DFT results

Ba₈GaN₂ [C2/m]; r2SCAN+rVV10; formation enthalpy -0.36 eV/atom